Calculated properties

With DFT (LDA), we obtain for Y2ZrC2N (C2/m) (remark: doubtful: it includes the strain energy of another functional's geometry) a ΔE_mix vs. P-3m1 Y2ZrN3 and P-3m1 Y2ZrC3 of 1.886 meV/atom.